1. amorphous InGaZnO4 with 6.9 OH per nm², reaction O-AlCl2* + H2O → O-AlCl(OH)* + HCl (co-reactant's ligand exchange; following O-H* + AlCl3 → O-AlCl2* + HCl; the grafted Al is bonded to one O and one OH of the surface), 1.16 nm² cell: transition-state theory on RPBE//r2SCAN+rVV10 (remark: r2SCAN+rVV10 missed its lab check on barriers; a higher saddle may lie on the way; one patch of a glass that a learned potential made; the barrier may be largely the molecule's release from another site; the products lie above the transition state) log10 of the rate of crossing the barrier in s⁻¹ (from the gas at 1 Torr, per free site, 100 °C) -6.5, log10 of the rate of crossing the barrier in s⁻¹ (from the gas at 1 Torr, per free site, 200 °C) -4.8, log10 of the rate of crossing the barrier in s⁻¹ (from the gas at 1 Torr, per free site, 300 °C) -3.6, log10 of the rate of crossing the barrier in s⁻¹ (from the gas at 1 Torr, per free site, 400 °C) -2.8, log10 of the rate constant of crossing the barrier in s⁻¹ (from the adsorbed state, 100 °C) 1.3, log10 of the rate constant of crossing the barrier in s⁻¹ (from the adsorbed state, 200 °C) 3.7
2. the gas-phase dissociation Mo(MeCp)⁺ → Mo⁺ + MeCp: ωB97M-V//ωB97X-D3(BJ) (remark: not checked against measurements) dissociation energy at 0 K 3.61 eV
3. SiH3F adsorbed on Si-terminated tetragonal MoSi2(112): optB88-vdW//rev-vdW-DF2 (remark: the same calculation in rev-vdW-DF2 missed its lab check on binding energies) harmonic free energy of adsorption at 10 Pa (200 °C) 0.73 eV, harmonic free energy of adsorption at 10 Pa (300 °C) 0.93 eV, harmonic free energy of adsorption at 10 Pa (400 °C) 1.13 eV
4. alpha-quartz O₂Si, fluorine interstitial next to the hydrogen interstitial, charge -1, spin 1/2, about C1 symmetry, nucleus: O with 2 Si at 1.60 to 1.62 Å, 2.57 Å from the atom with the most spin, the lower in isotropic coupling's size of 2 such: HSE06 (remark: this charge is never the stable one) principal ¹⁷O hyperfine value (smallest in size) -3.49 MHz, principal ¹⁷O hyperfine value (middle in size) -3.58 MHz, principal ¹⁷O hyperfine value (largest in size) -10.8 MHz, core-polarization part of the isotropic ¹⁷O hyperfine coupling 1.60 MHz
5. NbSe3 (P21/m), r2SCAN structure, axes b < a < c: r2SCAN with spin–orbit coupling + Boltzmann transport with a constant mean free path (remark: not checked against measurements; without dispersion, so weakly bound layers or chains may lie too far apart) transverse orbital magnetoresistance Δρ/ρ (averaged over three axes, with field times mean free path at 100 T nm) 2.7 %, transverse orbital magnetoresistance Δρ/ρ (averaged over three axes, with field times mean free path at 1000 T nm) 160 %, longitudinal orbital magnetoresistance Δρ/ρ (averaged over three axes, with field times mean free path at 100 T nm) 0.93 %, longitudinal orbital magnetoresistance Δρ/ρ (averaged over three axes, with field times mean free path at 1000 T nm) 23 %
6. isolated neutral Cl–Mn diatomic system, lowest state identified, atoms colliding head-on, vs. initial relative kinetic energy: scalar-relativistic CCSD(T) (remark: not checked against measurements) distance of closest approach (at 30 eV) 1.182 Å, distance of closest approach (at 100 eV) 0.905 Å, distance of closest approach (at 300 eV) 0.696 Å, distance of closest approach (at 1000 eV) 0.4731 Å, distance of closest approach (at 3000 eV) 0.315 Å
7. surface reaction CH₄_ads → CH₃_ads + H_ads on NiSi(010) terminated by both Ni and Si atoms (axis convention b < a < c): r2SCAN+rVV10//rev-vdW-DF2 (remark: not checked against measurements) reaction energy (each species adsorbed separately) -0.83 eV
8. ordered InAs₀.₂₅P₀.₇₅ (No. 215), carbon interstitial, alloy with an ordered atomic arrangement: r2SCAN+rVV10 with HSE06 band edges (remark: a lower state may be missing) zero phonon line (electron capture at charge +1) 0.60 eV, relaxation energy (electron capture at charge +1) 0.34 eV, mean phonon energy (electron capture at charge +1) 55 meV, classical barrier to nonradiative capture (electron capture at charge +1) 0.05 eV
9. reaction Me-amd* → CH3CNCH3* + CH3N* on Al-terminated θ-CuAl2(001), Me-amd: N,N'-dimethylacetamidinate: optB88-vdW//rev-vdW-DF2 (remark: the same calculation in rev-vdW-DF2 missed its lab check) activation barrier from the adsorbed reactant 0.36 eV
10. In-Ga-O in the amorphous phase (In:Ga at. ratio 1:5), O atom (bonded to 3 Ga at 1.86 to 1.89 Å), defect-free, melt-quenched sample 1: r2SCAN (remark: such values missed their lab check; a learned potential made the glass) quadrupole coupling C_Q of ¹⁷O 4.98 MHz, field-gradient asymmetry η 0.72
11. gas-phase reaction CH3CH(CH3)NCH2 → CH3CHNCH2 + CH3: optB88-vdW//PBE0-D3(BJ) (remark: not checked against measurements) reaction enthalpy at 298 K 291.4 kJ/mol
12. zinc-blende AlAs (No. 216), palladium interstitial: DD-RSH-CAM (remark: a lower state may be missing; this method missed its lab check on levels) zero phonon line (electron capture at charge +1) 1.85 eV, relaxation energy (electron capture at charge +1) 0.25 eV, emission peak if radiative (electron capture at charge +1) 1.61 eV, emission width at 300 K (electron capture at charge +1) 0.28 eV
13. gas-phase ion-pair formation e⁻ + ZnEt(NiPr2) → ZnEt⁻ + NiPr2⁺ (rearranged) + e⁻: ωB97M-V//ωB97X-D3(BJ) (remark: not checked against measurements) thermochemical threshold energy at 0 K 7.38 eV
14. amorphous In-Ga-Zn-O (In:Ga:Zn = 4:1:1), In atom (bonded to 6 O; 3.42 Å from the defect) at an O vacancy (charge +2; the missing O was bonded to 2 In and 2 Zn; nearest metals In at 2.0 Å, Zn at 2.4 Å, In at 2.7 Å, Zn at 2.8 Å and In at 3.4 Å): LAK on r2SCAN geometries (remark: such values missed their lab check, which had only other elements; a learned potential made the glass; includes a lasting rearrangement of the glass) quadrupole coupling C_Q of ¹¹⁵In 207 MHz
15. the reaction cyclo[C(CH2CH3)(SiH)CHCHCHCH]* → (EtCp)* + SiH* on Ni-terminated δ-Ni2Si(100) (axes b < a < c): harmonic transition-state theory on r2SCAN+rVV10//rev-vdW-DF2 (remark: the same calculation in rev-vdW-DF2 missed its lab check on barriers) log10 of the forward rate constant in s⁻¹ (200 °C) 5.6, log10 of the forward rate constant in s⁻¹ (300 °C) 7.0, log10 of the forward rate constant in s⁻¹ (400 °C) 8.0, log10 of the backward rate constant in s⁻¹ (300 °C, per site at unit coverages) 5.2
16. HfZrO4 (Pc), vacancy of O next to a vacancy of O, an ordered alloy, in its lowest form at each charge: DD-r2SCAN (remark: the supercell may bias an open shell's anisotropy; not checked against measurements) slope of the formation energy with tensile biaxial strain in the (001) plane (charge +1, Fermi level at the valence band top) 51 meV/%, slope of the formation energy with tensile strain under uniaxial stress along [100] (charge +1, Fermi level at the valence band top) -7 meV/%
17. fluorinated bixbyite In₂O₃(111) with 3.4 bridging F per nm², after 2.3 O per nm² were each swapped for 2 F, 1.78 nm^2 surface supercell: r2SCAN+rVV10 (remark: a rebuilt layer, which a real surface needn't reach) number of broken back bonds in the cell 2
18. reaction Si2* → 2 Si* on NbSi2(10-12): non-spin-polarized r2SCAN+rVV10//rev-vdW-DF2 in VASP (remark: the same calculation in rev-vdW-DF2 missed its lab check; these minima needn't be the lowest) forward barrier from the local minimum just before the transition state 0.369 eV, reverse barrier from the local minimum just after the transition state 0.245 eV
19. polar orthorhombic (Pca21) HfO2 with Al on 18.8% of the cation sites and compensating vacancies on 4.69% of the O sites, stress-free, one quasi-random Hf26Al6O61 cell, single domain, axis 1 the long one and 3 along the polarization as counted from fluorite: LDA (remark: not checked against measurements; the polar phase is strongly distorted) piezoelectric constant d33,f of a clamped film (along c) -8.33 pm/V
20. SiO₂/Si₃N₄ interface, N atom (bonded to 2 Si at 1.62 Å with an angle of 128°; 3.5 Å from the defect's centre; 3.7 Å into the amorphous Si3N4 from the interface) at an N vacancy (charge -1; 5.8 Å into the amorphous Si3N4 from the interface) in a stack: HSE06 ΔSCF (remark: atoms' shifts narrowly missed their lab check; one small model of the interface) core-level N 1s binding-energy shift (relative to the mean line inside the amorphous Si3N4 without the defect) -2.80 eV
21. aqueous-phase reaction SiH₂(OH)-Si(GeH₃)₃ + H2O (Si–Si cleavage, SiGe cluster model), +3 explicit H2O, pure H2O, direct, no adduct: r2SCAN-D4/SMD//B3LYP-D4 (remark: this method missed its lab check) Gibbs energy of the reactant complex relative to the separated reactants (25 °C) 14.0 kJ/mol, Gibbs energy of the first transition state relative to the separated reactants (Si-O forms, Si-Si breaks and 2 H transfers, 25 °C) 78.8 kJ/mol, Gibbs energy of the intermediate relative to the separated reactants (with the bond broken and a new group on the center, 25 °C) 53.5 kJ/mol, Gibbs energy of the product complex relative to the separated reactants (25 °C) -66.1 kJ/mol
22. the reaction MoO2Cl* → MoO2* + Cl* on Si-terminated Mo5Si3(110): rev-vdW-DF2 (remark: this method puts whole depositions too far uphill) reaction energy (each species adsorbed separately) -0.01 eV
23. w-AlN, germanium replacing nitrogen, charge +2, spin 3/2, about C3v symmetry, nucleus: Al with 4 N at 1.86 to 2.11 Å, 1 Ge at 2.44 Å and 3 Al at 2.61 Å, 2.44 Å from the atom with the most spin: r2SCAN on HSE06 geometries quadrupole coupling eQVzz/h of ²⁷Al 12.3 MHz, net spin on the atom (in its Voronoi cell) 0.067 electrons
24. gaseous CH3Cl⁻, doublet, in loosely held pieces, anion of: chloromethane: ωB97X-D3(BJ) zero-point energy 0.839 eV, lowest harmonic wavenumber 112 cm-1, highest harmonic wavenumber 3268 cm-1